- Ga1 Na1 Se1 Te1 [R3m]: PBE+D3(BJ) (remark: without LO-TO splitting) highest zone-center phonon frequency 179 cm-1
- CdHgTe2 [P3m1], +2% biaxial strain in the (0001) plane: Stillinger-Weber (force field) (remark: without LO-TO splitting) highest zone-center phonon frequency 194 cm-1
- ordered Zr0.5Ti0.5S2 [P-3m1], shear strain of +1.8% between the [0001] and [1-100] directions: MACE-MPA-0+D3(BJ) (machine-learned potential) (remark: without LO-TO splitting) highest zone-center phonon frequency 344 cm-1
- Cd1 Hg2 [I4/mmm]: rev-vdW-DF2 (remark: without LO-TO splitting) highest zone-center phonon frequency 83 cm-1